Calculated properties

- substitutional C on an O site near the amorphous SiO2/amorphous InGaZnO4 interface, 1.2 Å into the a-SiO2 from interface 1: DFT-HSE06 (remark: one site in one model; includes a wider rearrangement of the stack; an unsure charge correction; this method missed its lab check) thermodynamic transition level ε(+4/+2) relative to the valence band maximum of amorphous InGaZnO4 2.47 eV